Calculated properties

vacancy on the Si site near the SiO2-on-4H-SiC(1-100) interface, 1.9 Å into the 4H-SiC from interface 1, at a site bonded to 4 C; HSE06 (remark: one site in one model); net spin moment (charge state -1) 3 μB; shortest distance across the vacancy, C-C (charge state -1) 3.21 Å; largest Hirshfeld spin of one atom, on C (charge state -1) 0.58 μB